Computed values

Formula  Space group  Theory  Remark  E_mix (ref. SrZrO3 and SrHfO3, both I4/mcm) [meV per atom]
Sr2HfZrO6  I4/m  revPBE  doubtful: the cell and its end members may not have kept one structure  -0.043